Sc7Au2S2 in Imm2
functional: r²SCAN
log moment slope with log volume: -0.20
hydrostatic bulk modulus: 88.6 GPa

V-Ni-Pt compound VNiPt in Pmmm, no. 47
functional: r²SCAN
log moment slope with log volume: 19.9
hydrostatic bulk modulus: 245 GPa

Ta-V-Sn compound Ta3V3Sn2 in R32, no. 155
functional: r²SCAN
log moment slope with log volume: 6.85
hydrostatic bulk modulus: 161 GPa

Co5Ni in Cm
functional: r²SCAN
log moment slope with log volume: 0.53
hydrostatic bulk modulus: 224 GPa

Cr-Pt-Cu compound CrPt2Cu in I4/mmm, no. 139
functional: r²SCAN
log moment slope with log volume: 0.89
hydrostatic bulk modulus: 205 GPa

vanadium tungsten sulfide V4WS8 in P63/mmc, no. 194
functional: r²SCAN
log moment slope with log volume: 6.58
hydrostatic bulk modulus: 84.6 GPa

Ti-Rh-Sn compound Ti3Rh2Sn3 in P-62m, no. 189
functional: r²SCAN
log moment slope with log volume: 3.18
hydrostatic bulk modulus: 133 GPa

titanium vanadium telluride Ti6VTe2 in P-62m, no. 189
functional: r²SCAN
log moment slope with log volume: 1.95
hydrostatic bulk modulus: 113 GPa

Ca-Mn-Pt-Ga compound Ca2MnPt4Ga3 in P-4m2, no. 115
functional: r²SCAN
log moment slope with log volume: 0.30
hydrostatic bulk modulus: 114 GPa

manganese tin sulfide Mn3Sn2S2 in R-3m, no. 166
functional: r²SCAN
log moment slope with log volume: 0.77
hydrostatic bulk modulus: 41.9 GPa

VMnFe in P3m1
functional: r²SCAN
log moment slope with log volume: 1.58
hydrostatic bulk modulus: 118 GPa

CuV2Te4 in Pm
functional: r²SCAN
log moment slope with log volume: 0.46
hydrostatic bulk modulus: 50.4 GPa

La-Y compound La5Y in Cmmm, no. 65
functional: r²SCAN
log moment slope with log volume: 1.89
hydrostatic bulk modulus: 24.5 GPa

CeCdTl in P63/mmc
functional: r²SCAN
log moment slope with log volume: -0.01
hydrostatic bulk modulus: 50.2 GPa

Zr2CoPdCu2In2 in P-4m2
functional: r²SCAN
log moment slope with log volume: 0.88
hydrostatic bulk modulus: 135 GPa

Ce-Pt-Cd compound CePtCd in P-62m, no. 189
functional: r²SCAN
log moment slope with log volume: 0.92
hydrostatic bulk modulus: 85.9 GPa

barium holmium rhenium oxide Ba2HoReO6 in Fm-3m, no. 225
functional: r²SCAN
remark: 4f moments left out
log moment slope with log volume: 0.38
hydrostatic bulk modulus: 158 GPa

La5Pd2In in I4/mcm
functional: r²SCAN
log moment slope with log volume: 6.14
hydrostatic bulk modulus: 45.3 GPa

Nb-Co-Ni compound NbCoNi4 in F-43m, no. 216
functional: r²SCAN
log moment slope with log volume: 0.76
hydrostatic bulk modulus: 222 GPa

Y-Rh-Zn compound Y6RhZn in I4/mmm, no. 139
functional: r²SCAN
log moment slope with log volume: 0.31
hydrostatic bulk modulus: 53.6 GPa

Sc3MgFe2 in P4/mmm
functional: r²SCAN
log moment slope with log volume: 0.68
hydrostatic bulk modulus: 63.5 GPa

Pd-Ag-Au compound Pd9Ag2Au in P4/mmm, no. 123
functional: r²SCAN
log moment slope with log volume: 14.8
hydrostatic bulk modulus: 163 GPa

manganese cobalt nitride MnCo3N in Pm-3m, no. 221
functional: r²SCAN
log moment slope with log volume: 0.42
hydrostatic bulk modulus: 217 GPa

MnCo2Zn in P4/mmm
functional: r²SCAN
log moment slope with log volume: 1.87
hydrostatic bulk modulus: 147 GPa